First-principles data

Q: What does DFT (PBEsol) give for tetragonal NiCu2Al (P4/mmm, no. 123)?
A: The bulk modulus is 168 GPa.

Q: What does r2SCAN meta-GGA give for hexagonal rhodium monoboride?
A: The cell volume per atom is 10 Å^3/atom.

Task: estimate the SevenNet-l3i5 (machine-learned potential) result for triclinic Co3Nb2O8 (P-1, no. 2).
Answer: softest optical mode frequency at q = 0 (negative if unstable) 97.61 cm^-1

Q: What does HISS give for orthorhombic Ba2PbSrO4 (Cmmm, no. 65) (remark: doubtful: the cell and its end members may not have kept one structure)?
A: The energy of mixing ΔE_mix (reference states: Ba3SrO4 and Pb3SrO4, both in space group Cmmm) is 4.023 meV/atom.

Q: What does PET-OMat-S+D3(BJ) (machine-learned potential) give for Ga2Al2BAs5 (R3m)?
A: The softest optical mode frequency at q = 0 (negative if unstable) is 42.72 cm^-1.

Q: What does r2SCAN meta-GGA give for hexagonal LiICl2 (P63/mmc, no. 194) (remark: doubtful)?
A: The static dielectric constant κ is 14.

Q: What does AFQMC give for tetragonal lithium fluoride (LiF) (I4/mmm, no. 139)?
A: The crystal binding energy relative to isolated atoms is 4.373 eV per atom.
Measurements on LiF (Fm-3m) find a cohesive energy of 203.6 kcal/mol (single crystal, atomization enthalpy at 298.15 K).

Q: What does HSEsol give for hexagonal titanium (Ti) (P6/mmm, no. 191)?
A: The DOS within ~0.2 eV of EF is 0.483 states/eV per atom and the average Fermi velocity is 2.444 10⁵ m/s.

Q: What does r2SCAN meta-GGA give for Au2HgCl3I (P1)?
A: The cell volume per atom is 31 Å^3/atom.

Task: estimate the HISS result for hexagonal Ni3In2Bi (P6/mmm, no. 191).
Answer: DOS within ~0.2 eV of EF 0.372 states/eV per atom

Q: What does evGW0@PBEsol give for rhombohedral Cu3TaS3Te (R3m, no. 160) (applied [0001]–[1-100] shear of +3.38%) (remark: doubtful: the step to a band edge, which was taken from another method's bands, may not hold here)?
A: The computed direct gap Eg,dir is 3.074 eV.

Q: What does r2SCAN meta-GGA give for brownmillerite Sr2In2O5 (-2.4% biaxial strain parallel to (100))?
A: The static dielectric constant κ is 13.